Compound & Space group & Functional & Result \\
\hline
Zr2AlSi2 & C2/c, #15 & DFT (r2SCAN) & ΔHf -0.77 eV/atom \\
Ti12RhAl3 & P4/mmm & DFT (r2SCAN) & closest Ti–Al contact distance 2.82 Å; closest Ti–Rh contact distance 2.82 Å; shortest Ti–Ti distance 2.82 Å \\
CrRh5Pd2 & I4/mmm, #139 & DFT (r2SCAN) & L* 89; CIELAB a* 1; b* value 2; chroma (C*ab) 2 \\
Ca2Pt2Zn3Ga & Cm, #8 & DFT (r2SCAN) & 46 component of the elastic stiffness tensor in Voigt notation 1.6 GPa \\
Hf4InN & P2/m, #10 & DFT (r2SCAN) & per-atom electron population of the occupied Hf(5d) states 2.9; EF-referenced center of mass of the occupied Hf 5d partial DOS -1.94 eV; per-atom electron population of the occupied In(5s) states 1.1; EF-referenced center of mass of the occupied In 5s partial DOS -6.15 eV; per-atom electron population of the occupied In(5p) states 2.3; EF-referenced center of mass of the occupied In 5p partial DOS -2.80 eV \\
AgIn2SbTe2 & I-4m2, #119 & r2SCAN+rVV10 & mean energy of the filled tellurium 5p states measured from the valence band edge -2.71 eV \\
BaSrAgIn & Amm2, #38 & DFT (r2SCAN) & ωp 3.23 eV; Fermi velocity vF (rms) 4.32 ×10⁵ m/s; ρλ 21.6 ×10⁻¹⁶ Ω m²; lowest Drude plasma frequency 2.29 eV; maximum Drude plasma frequency 3.79 eV; product of bulk resistivity and mean free path (ρ0λ) along the optimal axis 15.1 ×10⁻¹⁶ Ω m² \\
Sc8Ge3SbTe4 & R-3m, #166 & DFT (r2SCAN) & per-atom electron population of the occupied Te(5p) states 4.7; EF-referenced center of mass of the occupied Te 5p partial DOS -3.80 eV \\
Ag2MnAlSe4 & I-4, #82 & r2SCAN+rVV10 & ΔHf -0.57 eV/atom \\
KMnPuCl6 & P-31c, #163 & r2SCAN+U & size of the spin moment per manganese atom with spin-orbit interaction included 4.51 μ_B; size of the spin moment per plutonium atom with spin-orbit interaction included 4.56 μ_B \\
NH4W(N2H5)S4 & Pnma & r2SCAN+rVV10 & per-atom electron population of the occupied S(3p) states 4.6; mean energy of the filled sulfur 3p states measured from the valence band edge -1.93 eV \\
Ca2TaN3 & Cmc21, #36 & DFT (r2SCAN) & shear modulus G 67.0 GPa; E 170 GPa; negative ratio of transverse to axial strain 0.27; crystallographic density Dx 5.89 g/cc; bulk modulus 120 GPa; universal anisotropy index A^U 0.75 \\
Na3VOS3 & Pnma, #62 & DFT (r2SCAN) & per-atom electron population of the occupied V(3d) states 3.5; mean energy of the filled vanadium 3d states measured from the valence band edge -2.77 eV; per-atom electron population of the occupied O(2p) states 4.8; mean energy of the filled oxygen 2p states measured from the valence band edge -3.47 eV; per-atom electron population of the occupied S(3p) states 4.9; mean energy of the filled sulfur 3p states measured from the valence band edge -1.39 eV \\
LaY2Mg3Pt3 & Amm2 & DFT (r2SCAN) & 11 component of the elastic stiffness tensor in Voigt notation 116 GPa; 12 component of the elastic stiffness tensor in Voigt notation 73.5 GPa; 13 component of the elastic stiffness tensor in Voigt notation 70.9 GPa; 22 component of the elastic stiffness tensor in Voigt notation 117 GPa; 23 component of the elastic stiffness tensor in Voigt notation 66.1 GPa; 33 component of the elastic stiffness tensor in Voigt notation 111 GPa \\
BaMgAg4In2 & R-3m, #166 & DFT (r2SCAN) & real dielectric function ε1(633 nm) -9.8; imaginary part of the dielectric function at 633 nm 13 \\
C12H12BiBr3N2 & P-1, #2 & r2SCAN+rVV10 & 24 component of the elastic stiffness tensor in Voigt notation -2.7 GPa; 25 component of the elastic stiffness tensor in Voigt notation -1.8 GPa; 26 component of the elastic stiffness tensor in Voigt notation 20.5 GPa; 34 component of the elastic stiffness tensor in Voigt notation -0.1 GPa; 35 component of the elastic stiffness tensor in Voigt notation 0.5 GPa; 36 component of the elastic stiffness tensor in Voigt notation -2.6 GPa \\